Simulation summary

When orthorhombic NiSeO4 (Cmcm, #63) is calculated with r²SCAN+U, the rms displacement along one axis at 298 K (Ni) is 0.075 Å, the rms displacement along one axis at 298 K (Se) is 0.067 Å and the rms displacement along one axis at 298 K (O) is 0.088 Å.
We ran r²SCAN on trigonal Rb2MgFeH6 (P-3m1, #164) and found that its rms displacement at 298 K (H, c) is 0.159 Å and its rms displacement at 298 K (H, perpendicular to c) is 0.183 Å.
When orthorhombic Sr2AuN (Cmcm, #63) is calculated with r²SCAN with spin–orbit coupling (remark: The undoped crystal's own electrons and holes change the coefficient by 10 μV/K or more up to 10²⁰ per cm³ at 300 K, up to 10²⁰ at 600 K and up to 10²¹ at 900 K, and the second set's often at heavier doping and lower temperature too. Those values, of which some even have their sign reversed, hang on the gap, and on giving electrons and holes the same relaxation time. r2SCAN can close a real gap. HSE06 gives these bands a gap of 0.05 eV), the undoped Seebeck coefficient (300 K) is -39 μV/K, the undoped Seebeck coefficient (600 K) is -44 μV/K and the undoped Seebeck coefficient (900 K) is -49 μV/K.
We ran r²SCAN with spin–orbit coupling on electrons as charge carriers in trigonal Sr3MgSb2O9 (P-3m1, #164) and found that its Seebeck coefficient at 900 K (doping 1e+18 per cm³) is -485 μV/K, its Seebeck coefficient at 900 K (doping 1e+19 per cm³) is -290 μV/K and its Seebeck coefficient at 900 K (doping 1e+20 per cm³) is -120 μV/K.